- gas-phase ion-pair formation e⁻ + CrO2Et2 → Cr(O)Et2⁺ (rearranged) + O⁻ + e⁻: r2SCAN-D4//ωB97X-D3(BJ) (remark: not checked against measurements; the double hybrid and the other functionals disagree) thermochemical threshold energy at 0 K 11.32 eV
- nitrided SiO2 on the polar faces of 4H-SiC, Si atom (bonded to 2 N at 1.78 to 1.82 Å and 2 C at 1.92 to 1.95 Å; 2.5 Å from the defect's centre; 1.3 Å into the 4H-SiC from the interface at the C face (000-1) of 4H-SiC) at an O vacancy (charge 0; 0.6 Å into the amorphous SiO2 from the interface at the C face (000-1) of 4H-SiC) in a stack: r2SCAN ΔSCF on HSE06 geometries (remark: atoms' shifts narrowly missed their lab check; one small model of the interface; a lower structure may be missing; the frozen core made Si's shifts 12% too large in test molecules) core-level Si 2p binding-energy shift (relative to the mean line inside the 4H-SiC without the defect) 1.29 eV
- rock salt PbSe, point defect C_{Pb}: r2SCAN+rVV10 (remark: a lower state may be missing) unpaired electrons (charge +1) 1, local moment on the C atom (charge +1, in its PAW sphere) 0.34 μB
- Ga2O3 with an amorphous structure, Ga atom (with a share of the trapped electrons; neighbours O at 1.87, 1.96 and 1.98 Å; nearest metal Ga at 2.68 Å; 1.61 Å from the defect) at an O vacancy (charge 0; the missing O was bonded to 3 Ga; nearest metals Ga at 1.6 Å, Ga at 1.8 Å, Ga at 2.1 Å, Ga at 3.1 Å and Ga at 3.3 Å): r2SCAN ΔSCF (remark: not checked against measurements; a learned potential made the glass) core-level Ga 2p binding-energy shift (relative to its element's mean in the defect-free film) -0.88 eV
- a bilayer of SnSSe (Se-Sn-S from the bottom) on GaSe in AbbA BaC stacking, sites lettered from the bottom, anions in capitals, strained to a common lattice: optB86b-vdW (remark: not checked against measurements) valence band maximum relative to the vacuum above -6.268 eV, conduction band minimum relative to the vacuum above -5.642 eV
- a Ge dangling bond (backed by three Ge) near the interface of GeO2 on Ge(001), 1.5 Å into the Ge from interface 2, total charge 0, reaction: Ge• + H2O → Ge-OH + H: HSE06 + transition-state theory with a kT/h prefactor (remark: one path at one site in one model; more than one step, with one saddle converged; not checked against measurements) log10 of the zero-point-corrected forward rate per second (at 125 °C) -5.0, log10 of the zero-point-corrected forward rate per second (at 400 °C) 2.6
- the aqueous cleavage of the Si-C bond of Si(OH)3-CH3 (a cluster model of a low-k organosilicate) by acid hydrolysis with H3O⁺, 1 further explicit water, etchant at 1 mol/L, dissociative path: ωB97M-V/SMD//B3LYP-D4 (remark: this method missed its lab check; no saddle was found, so a constrained structure stands in for it; with so few waters the separated reactants lie too high, so the etchant seems too reactive) Gibbs energy of the third transition state relative to the separated reactants (Si-O forms and H transfer, 25 °C) 151.8 kJ/mol
- cubic diamond (C), O_{C}-Sn_{C}, charge +1, spin 1/2, about Cs symmetry, nucleus: C with 3 C at 1.49 to 1.51 Å, with the most spin: PBEsol on HSE06 geometries isotropic ¹³C hyperfine coupling a 82.6 MHz, axial ¹³C hyperfine coupling b (A∥ = a + 2b) 63.3 MHz, net spin on the atom (in its Voronoi cell) 0.541 electrons
- 4H-SiC in P63mc, As on Si's site next to Be on Si's site, 4H polytype, charge 0, spin 1/2, on the hexagonal site of Si and the quasi-cubic site of Si, about C1 symmetry, nucleus: Be with 3 C at 1.81 to 1.84 Å, part of the defect, 2.26 Å from the atom with the most spin: r2SCAN on HSE06 geometries isotropic ⁹Be hyperfine coupling a 3.77 MHz, axial ⁹Be hyperfine coupling b (A∥ = a + 2b) -1.45 MHz, quadrupole coupling eQVzz/h of ⁹Be 1.57 MHz, net spin on the atom (in its Voronoi cell) 0.052 electrons
- Si, Se_{Si}-Cl_{i}, lowest formation energy configuration for each q: HSE06 (remark: it may have changed its form) change in formation energy at -2% biaxial strain in the (001) plane in the most favourable orientation (charge +1, Fermi level at the valence band top) 393 meV
- α-quartz SiO2(10-10) with 7.6 vicinal silanols per nm², etch step (*O)Si(OH)3 + H2O(g) + H2O(g) → *OH + H2O(g) + Si(OH)4(g) (H2O breaking the last Si-O back bond, with a second H2O as the proton's relay; once the site has reacted with 2 H2O), 1.31 nm² cell: r2SCAN+rVV10 (remark: not checked against measurements; a better way to the gas may need less; other bonds change too) desorption energy of both gaseous products 1.94 eV
- interstitial H in non-crystalline In-Sc oxide of metal ratio In:Sc = 5:1, +1 charge, hydroxyl H on an O linked to Sc at 2.17 Å and In at 2.22, 2.35 Å, next O at 1.71 Å from H: r2SCAN (remark: a learned potential made the glass; this method's wavenumbers just missed their lab check) harmonic O-H stretch wavenumber 3081 cm-1, O-H bond length 0.996 Å, Bader charge of H 0.59 e